* Y4In2O(103) surface in I4/mmm, In-terminated, with 3 Y beneath: r²SCAN vacuum work function 3.74 eV
* Cu2HgGeTe3S(100) surface in Cm, terminated by half a layer of Hg, with Cu2Ge beneath: r2SCAN+rVV10 vacuum work function 4.64 eV
* ScAgInSn in Pmmm, (001) surface, ending in AgIn over ScSn: r²SCAN vacuum work function 4.25 eV
* Cr3GeC(130) surface in Cmcm, Ge-terminated, with 3 Cr beneath: r²SCAN vacuum work function 4.62 eV
* LaNi2Si(0001) surface in R-3m, terminated by half a layer of La, with Ni beneath: r²SCAN vacuum work function 1.79 eV
* LaZnIn5(001) surface in P4/mmm, terminated by half a layer of Zn, with 2 In beneath: r²SCAN vacuum work function 4.16 eV
* cubic Laves phase SrIr2(111) surface, Ir-terminated, with Sr beneath: r²SCAN vacuum work function 3.18 eV
* LaI in P63/mmc, (10-11) surface, ending in half a plane of La over I: r2SCAN+rVV10 vacuum work function 2.72 eV
* ScRuGe in P-62m, (11-20) surface, ending in 2 Sc over Ru: r²SCAN vacuum work function 3.69 eV
* Ca2Pt4Ga3Al in P-4m2, (100) surface, ending in CaPt2GaAl over CaPt2Ga2: r²SCAN vacuum work function 3.93 eV
* hexagonal yttrium disilicide(10-11) surface, Si-terminated, with Y beneath: r²SCAN vacuum work function 4.07 eV; vs measured: YSi2 (phase not stated): work function 3 eV
* Zr6RuTe2 in P-62m, (11-20) surface, ending in 2 Zr over RuTe2: r²SCAN vacuum work function 3.10 eV
* YIrGa(100) surface in Pnma, Y-terminated, with Ga beneath: r²SCAN vacuum work function 2.73 eV
* Zr4C3N(100) surface in Pm-3m, Zr2C2-terminated, with Zr2CN beneath: r²SCAN vacuum work function 3.53 eV
* Y2FeCoGe2C(100) surface in Cm, terminated by half a layer of Y, with Ge and Co beneath: r²SCAN vacuum work function 3.51 eV
* Bi4Sb3Te(100) surface in Pm, terminated by 2 Bi, with 2 Sb beneath: r2SCAN+rVV10 vacuum work function 3.91 eV
* LaPdTl(10-10) surface in P-62m, terminated by half a layer of LaPdTl, with Tl beneath: r²SCAN vacuum work function 3.50 eV
* TaZn2 in P63/mmc, (10-10) surface, ending in half a plane of Zn over 2 Zn and Ta2Zn: r²SCAN vacuum work function 4.49 eV
* Pt3Sb(112) surface in I4/mmm, Pt-terminated, with Sb beneath: r²SCAN vacuum work function 4.95 eV
* Mg2Pt(110) surface in I4/mcm, Mg-terminated, with 2 Pt beneath: r²SCAN vacuum work function 3.94 eV
* PrO in Fm-3m, (110) surface, ending in PrO over PrO: r²SCAN vacuum work function 3.01 eV
* SmAuSn(0001) surface in P6_3mc, Sm-terminated, with Sn beneath: r²SCAN vacuum work function 3.14 eV
* LaRhPd in Imma, (001) surface, ending in half a plane of La over 2 Rh: r²SCAN vacuum work function 3.17 eV
* V6PtGa(100) surface in Pm-3, V-terminated, with V2Pt beneath: r²SCAN vacuum work function 3.86 eV
* Pd5Ge in C2/m, (001) surface, ending in Pd over Pd and Ge: r²SCAN vacuum work function 4.63 eV
* Laves phase U2Fe3Ge(0001) surface, U-terminated, with Ge beneath: r²SCAN vacuum work function 3.06 eV
* ThCr2Ge2(001) surface in I4/mmm, Ge-terminated, with 2 Cr beneath: r²SCAN vacuum work function 4.94 eV
* NaAu2(110) surface in Fd-3m, Au-terminated, with NaAu beneath: r²SCAN vacuum work function 4.56 eV
* lanthanum platinum borocarbide(001) surface in I4/mmm, LaC-terminated, with B beneath: r²SCAN vacuum work function 2.33 eV
* CrMnAs(100) surface in P4/nmm, CrMnAs-terminated, with CrMnAs beneath: r²SCAN vacuum work function 4.07 eV
* Y5MgCu4(100) surface in P4/mmm, terminated by 5 Y, with MgCu4 beneath: r²SCAN vacuum work function 3.21 eV
* Y8P3Te4S(01-12) surface in R-3m, terminated by 2 Y, with PTe2S beneath: r2SCAN+rVV10 vacuum work function 2.83 eV